DFT results

r2SCAN gives PtSSi (Pca2₁) an acceptor ionisation energy in the hydrogen-like model of 20.5 meV, an acceptor Bohr radius of 19.4 Å, an E_b (hydrogenic donor) of 12.7 meV, a hydrogenic donor radius of 31.9 Å and a static permittivity ε_s in the screened Coulomb potential of a point charge of 17.8.
r2SCAN gives HfGeO4 (I41md) an acceptor ionisation energy in the hydrogen-like model of 50.9 meV, an acceptor Bohr radius of 4.5 Å, an E_b (hydrogenic donor) of 6.1 meV, a hydrogenic donor radius of 36.1 Å and a static permittivity ε_s in the screened Coulomb potential of a point charge of 33.0.
r2SCAN+rVV10 gives Pb4SF6 (R-3m) an acceptor ionisation energy in the hydrogen-like model of 55.7 meV, an acceptor Bohr radius of 4.0 Å, an E_b (hydrogenic donor) of 12.8 meV, a hydrogenic donor radius of 14.4 Å and a static permittivity ε_s in the screened Coulomb potential of a point charge of 36.3.
r2SCAN+rVV10 gives O₇Ti₂Tl₆ (R-3) an acceptor ionisation energy in the hydrogen-like model of 82.4 meV, an acceptor Bohr radius of 4.2 Å, an E_b (hydrogenic donor) of 29.7 meV, a hydrogenic donor radius of 11.1 Å and a static permittivity ε_s in the screened Coulomb potential of a point charge of 21.8.
r2SCAN+rVV10 gives molybdenum disulfide (MoS₂) (P-6m2) an acceptor ionisation energy in the hydrogen-like model of 156.9 meV, an acceptor Bohr radius of 4.9 Å, an E_b (hydrogenic donor) of 207.7 meV, a hydrogenic donor radius of 3.7 Å and a static permittivity ε_s in the screened Coulomb potential of a point charge of 9.3.
r2SCAN gives Ca2AlSbO6 (R-3) an acceptor ionisation energy in the hydrogen-like model of 152.56 meV, an acceptor Bohr radius of 2.5 Å, an E_b (hydrogenic donor) of 22.44 meV, a hydrogenic donor radius of 14.6 Å and a static permittivity ε_s in the screened Coulomb potential of a point charge of 22.2.
r2SCAN+rVV10 gives Bi2SeS2 (Pnma) an acceptor ionisation energy in the hydrogen-like model of 12.9 meV, an acceptor Bohr radius of 10.7 Å, an E_b (hydrogenic donor) of 2.4 meV, a hydrogenic donor radius of 51.4 Å and a static permittivity ε_s in the screened Coulomb potential of a point charge of 54.2.
r2SCAN+rVV10 gives GaIn₁₅S₁₆ (Pm) an acceptor ionisation energy in the hydrogen-like model of 32.1 meV, an acceptor Bohr radius of 14.7 Å, an E_b (hydrogenic donor) of 23.1 meV, a hydrogenic donor radius of 20.4 Å and a static permittivity ε_s in the screened Coulomb potential of a point charge of 15.0.
r2SCAN gives KY3In2Se6 (C2/m) an acceptor ionisation energy in the hydrogen-like model of 9.8 meV, an acceptor Bohr radius of 27.1 Å and a static permittivity ε_s in the screened Coulomb potential of a point charge of 27.4.
r2SCAN predicts that As₄CdMg (F222) has an acceptor ionisation energy in the hydrogen-like model of 19.1 meV, an acceptor Bohr radius of 25.8 Å and a static permittivity ε_s in the screened Coulomb potential of a point charge of 14.5.